compound & symmetry & case & method & remark & result \\
\hline
SrNbO3 & P63mc & at 15 GPa & r2SCAN & doubtful: the k-mesh, or the interpolation on it, may be too coarse & near-Fermi-level density of states (DOS, window half-width ≈ 0.2 eV) 0.042 states/eV per atom \\
NiSn & C2/m & - & SG4 & - & near-Fermi-level density of states (DOS, window half-width ≈ 0.2 eV) 0.348 states/eV per atom \\
SnHfMoS6 & P3m1 & at 2 GPa & OFR2 & - & near-Fermi-level density of states (DOS, window half-width ≈ 0.2 eV) 0.200 states/eV per atom \\
HfCoGa2 & Cmcm & +2% biaxial strain in the (100) plane, other dimensions held & PBEsol & - & near-Fermi-level density of states (DOS, window half-width ≈ 0.2 eV) 0.444 states/eV per atom; strain energy 11.79 meV atom⁻¹; half-trace of the in-plane stress tensor (compression negative) 6.141 GPa \\